DFT results

[optB88-vdW//rev-vdW-DF2] the reaction CHC* → CH* + C* on Al-terminated γ-TiAl(110) (remark: the same calculation in rev-vdW-DF2 missed its lab check): transition-state energy relative to the adsorbed reactant = 0.86 eV